Computed values

1. bare Si(100), with buckled dimers (p(2×2)) versus amorphous SiO2 with 4.1 OH per nm², initial uptake of BCl3 with no inhibitor, precursor at 10 Pa: transition-state theory on HSE06-D3(BJ)//r²SCAN+rVV10 (no better than guessing on published processes) (remark: r2SCAN+rVV10 missed its lab check on sticking probabilities; first steps on ideal surfaces, not a film's selectivity; one patch of a glass that a learned potential made; the slab has a lower form; this approach missed its lab check on selectivity; uptake on bare Si may be too high) Δlog₁₀(uptake rate) at 400 °C (bare Si minus SiO2) 0.8, Δlog₁₀(uptake rate) at 500 °C (bare Si minus SiO2) 0.2